Simulation summary

rhombohedral ordered CdSe0.2Te0.8 (010) surface (#160), slab thickness = 9.3 Å
functional: r2SCAN
remark: doubtful: it includes the strain energy of another functional's geometry
surface energy: 0.3 J/m2

corundum-type In2O3 (R-3c), (0001) surface, 4.9 Å film
functional: PBEsol
remark: doubtful: it includes the strain energy of another functional's geometry
surface energy: 1.2 J/m2

α-ZrSi (001) surface (#62), slab thickness = 10.6 Å
functional: PBEsol
surface energy: 2.5 J/m2

tetragonal Ag2NiSn (100) surface (#129), slab thickness = 4.2 Å
functional: LDA
remark: doubtful: it includes the strain energy of another functional's geometry
surface energy: 1.2 J/m2

fluorite-type LuH2 (Fm-3m), (111) surface, 14.5 Å film
functional: r2SCAN+D3(BJ)
remark: doubtful: it includes the strain energy of another functional's geometry
surface energy: 1.1 J/m2

Al2NP (P3m1), (11-20) surface, 6.9 Å film
functional: PET-OMAD-S+D3(BJ) (machine-learned potential)
surface energy: 0.8 J/m2

orthorhombic ordered NiGe0.5Si0.5 (010) surface (#26), slab thickness = 5.6 Å
functional: BLYP
remark: doubtful: it includes the strain energy of another functional's geometry
surface energy: 1.5 J/m2

M'-YTaO4 (010) surface, slab thickness = 16.3 Å
functional: PBEsol
surface energy: 0.7 J/m2

CuPt-ordered In0.5Ga0.5P (11-20) surface, slab thickness = 4.0 Å
functional: PBE+D3(BJ)
remark: doubtful: it includes the strain energy of another functional's geometry
surface energy: 0.8 J/m2

FeB-type TiSi (Pnma), (100) surface, 16.1 Å film
functional: PBEsol
surface energy: 2.6 J/m2

α-cristobalite SiO2 (001) surface (#92), slab thickness = 7.1 Å
functional: PBE
surface energy: 1.9 J/m2
lab value: SiO2 (amorphous): mean surface energy = 0.259 J/m² (296 K, heat of solution)

rhombohedral ordered Mg0.75Zn0.25Se (11-20) surface (#166), slab thickness = 7.6 Å
functional: PBE+D3(BJ)
remark: doubtful: it includes the strain energy of another functional's geometry
surface energy: 1.0 J/m2

bcc Fe (001) surface (#229), slab thickness = 5.7 Å
functional: r2SCAN
remark: doubtful: it includes the strain energy of another functional's geometry
surface energy: 2.4 J/m2
lab value: Fe (bcc, Im-3m): mean surface energy = 2.1 J/m²

trigonal ScGaAlN3 (11-20) surface (#156), slab thickness = 9.7 Å
functional: PBE
remark: doubtful: it includes the strain energy of another functional's geometry
surface energy: 1.5 J/m2

hexagonal Ca3S2Se (11-20) surface (#187), slab thickness = 4.0 Å
functional: LDA
remark: doubtful: it includes the strain energy of another functional's geometry
surface energy: 0.7 J/m2

α-Li2O (110) surface, slab thickness = 8.2 Å
functional: PBE
surface energy: 0.9 J/m2

rhombohedral SnGeSTe (11-20) surface (#160), slab thickness = 6.2 Å
functional: PET-OMAD-S (machine-learned potential)
surface energy: 0.5 J/m2

rock-salt TiN (Fm-3m), (001) surface, 10.6 Å film
functional: PET-OMat-S (machine-learned potential)
surface energy: 1.1 J/m2

trigonal InAlAsSb (11-20) surface (#156), slab thickness = 8.6 Å
functional: PET-OMAD-S (machine-learned potential)
surface energy: 0.5 J/m2

rock salt ScN (110) surface, slab thickness = 6.3 Å
functional: RPBE
remark: doubtful: it includes the strain energy of another functional's geometry
surface energy: 2.5 J/m2

rhombohedral InGaPAs (11-20) surface (#160), slab thickness = 8.1 Å
functional: PBEsol
surface energy: 0.5 J/m2

orthorhombic NaMnH4 (010) surface (#65), slab thickness = 6.8 Å
functional: PBEsol
surface energy: 0.1 J/m2

CuAl2-type FeGe2 (101) surface, slab thickness = 7.5 Å
functional: PBEsol
remark: not the ground state
surface energy: 1.3 J/m2

SnS2 (I-42d), (110) surface, 5.7 Å film
functional: PBE
remark: doubtful: it includes the strain energy of another functional's geometry
surface energy: 0.3 J/m2